* Al1 Eu1 Ge2 Pt1 (space group Imm2): optB86b-vdW+U net magnetic moment 1.40 μB/atom
* Co2 Cu1 (space group I4/mmm): DFT-PBE net magnetic moment 1.06 μB/atom
* GdNiAl9 (space group P63/mmc): PBE+U net magnetic moment 0.68 μB/atom
* Ba2 La1 O6 Ru1 (space group C2/m): DFT (LDA) net magnetic moment 0.29 μB/atom
* S8 V3 W1 (space group Imm2), lattice fixed to that of Mo3WS8: DFT (LDA) net magnetic moment 0.09 μB/atom
* Co1 Cu2 S4 Sn1 (space group Fmm2), +2% equibiaxial strain in (001), other strain components zero: DFT-PBEsol net magnetic moment 0.00 μB/atom
* WMoCo2Al4 (space group Pmm2), -0.5% biaxial strain in the (001) plane: vdW-DF-cx (remark: not the ground state) net magnetic moment 0.07 μB/atom
* Co1 Cu1 Nb1 (space group Imma), uniaxial strain ∥ [001]: -1.2%: DFT-r2SCAN net magnetic moment 0.75 μB/atom
* La2MnAlO6 (space group P4/mmm), at 5 GPa: DFT-PBEsol (remark: doubtful) net magnetic moment 0.35 μB/atom
* Co3 Ge2 S2 (space group R-3m): DFT-PBEsol net magnetic moment 0.06 μB/atom
* Hf2 Se8 V1 Zr1 (space group P-3m1), (0001) biaxial strain, ε = +2%: PBE+D3(BJ) net magnetic moment 0.09 μB/atom
* Mn2SeTe (space group R3m): PBE+D2 (remark: not the ground state) net magnetic moment 2.47 μB/atom
* Cs1 Mo1 O6 V1 (space group Imma): DFT-r2SCAN net magnetic moment 0.00 μB/atom
* CoFe (space group Amm2), -2.4% biaxial strain in the (100) plane: DFT-PBEsol net magnetic moment 2.10 μB/atom; vs expt.: unstrained CoFe (Pm-3m): saturation moment per atom = 2.4 μB (nearly complete atomic order)
* B1 Fe2 Nb1 Ti3 (space group Fd-3m): DFT-PBE net magnetic moment 0.00 μB/atom
* La1 Na1 O6 Ru2 (space group Amm2), (001) biaxial strain, ε = +1%: DFT-PBEsol net magnetic moment 0.10 μB/atom
* Sr2NiMoO6 (space group I4/m), +3% uniaxial strain along [100]: LDA+U net magnetic moment 0.20 μB/atom
* CrN (space group I4/mmm), +2.25% shear strain between [110] and [001]: DFT-r2SCAN net magnetic moment 0.00 μB/atom
* Cr1 Cu1 S2 (space group R3m), (0001) biaxial strain, ε = +2%: DFT-PBEsol net magnetic moment 0.75 μB/atom
* Fe7 Mn1 (space group Cmmm), (010) biaxial strain, ε = -0.5%: DFT-PBEsol net magnetic moment 1.95 μB/atom
* C2 Mn1 Si12 (space group Imma): DFT-PBE net magnetic moment 0.00 μB/atom
* Ba1 Cs1 O3 V1 (space group Cmce): DFT-r2SCAN net magnetic moment 0.00 μB/atom
* Bi2 Co4 Li1 P1 (space group P4/mmm): DFT-PBEsol (remark: doubtful) net magnetic moment 0.04 μB/atom
* Pb2FeTaO6 (space group P4/mmm), +2% biaxial strain in the (100) plane, other dimensions held: DFT-PBE net magnetic moment 0.43 μB/atom
* Co3 Ge1 Si2 Ti3 (space group P-62m): DFT-r2SCAN net magnetic moment 0.15 μB/atom
* β-CrPO4, (001) biaxial strain, ε = +1.5%: rSCAN (remark: not the ground state) net magnetic moment 0.50 μB/atom
* Cr1 N3 Nb1 Ti1 (space group P3m1), -3% equibiaxial strain in (0001), other strain components zero: DFT-PBEsol net magnetic moment 0.34 μB/atom
* monoclinic CuF2, uniaxial strain ∥ [001]: -1.5%: DFT-PBE (remark: not the ground state; doubtful) net magnetic moment 0.33 μB/atom
* Ru2Co2PdNi3 (space group Pmm2): WC net magnetic moment 0.74 μB/atom
* Fe1 La2 O6 Sc1 (space group P4/mmm): DFT-r2SCAN net magnetic moment 0.41 μB/atom
* Mn6SnBi (space group P-6m2): DFT-r2SCAN net magnetic moment 2.28 μB/atom
* B6 Mn21 Sn2 (space group Fm-3m): DFT-PBE net magnetic moment 0.75 μB/atom